DFT results

When GeSb2S2Te2 [R3m] is calculated with LDA (remark: doubtful: the gap is so narrow that the bands may be inverted), the directionally averaged hole effective mass (harmonic mean) is 0.349 m₀.
When 2H-MoTe2 [P63/mmc] is calculated with rev-vdW-DF2, the directionally averaged hole effective mass (harmonic mean) is 1.283 m₀.
When a two-dimensional structure of orthorhombic SnSe [Pnma] (thickness of 2 layers) is calculated with LAK (remark: doubtful), the directionally averaged hole effective mass (harmonic mean) is 0.241 m₀.
We ran PBEsol on ordered Ba3Sn0.5Si0.5O5 [I-42m] (remark: doubtful) and found that its directionally averaged hole effective mass (harmonic mean) is 1.149 m₀.